Computed values

Crystal & Space group & Case & Functional & Nearest-neighbour Ce–O distance, charge state 0 [Å] & Magnitude of the Ce displacement from its lattice site for defect charge 0 [Å] \\
\hline
rhombohedral BaTiO3 & R3m & Ce on Ti's site & DFT-r2SCAN & 2.17 & 0.15 \\